First-principles data

Calculations on a slab model of the monoclinic HfO2 (100) surface (P21/c, free-standing, 6 cation layers) (adsorbate density 1 H2O/27 Å² on each face) with LDA on r2SCAN+rVV10 geometries (remark: the same calculation in r2SCAN+rVV10 missed its lab check) yield a surface energy (mean of both faces, relative to the crystal and free H2O at 0 K) of 0.70 J/m² and an energy change from the bare film (per H2O taken up, negative if favorable) of -2.262 eV.